C (carbon) in Fd-3m, Ge-vacancy complex (Ge_{C}–V_{C}), charge +1, spin 1/2, about C2h symmetry, nucleus: C with 4 C at 1.53 to 1.55 Å, 2.44 Å from the atom with the most spin, mean of 4 alike by PBEsol on HSE06 geometries → A_iso(¹³C) 6.73 MHz, b(¹³C) (where A∥ = a + 2b) 2.42 MHz, Voronoi spin population of the atom 0.016 electrons
4H-silicon carbide, Sc substitutional on Si (Sc_{Si}), 4H polytype, charge 0, spin 1/2, on the quasi-cubic site of Si, about Cs symmetry, nucleus: C with 3 Si at 1.86 to 1.88 Å and 1 Sc at 2.16 Å, with the most spin by PBEsol on HSE06 geometries → A_iso(¹³C) 29.8 MHz, b(¹³C) (where A∥ = a + 2b) 31.1 MHz, Voronoi spin population of the atom 0.327 electrons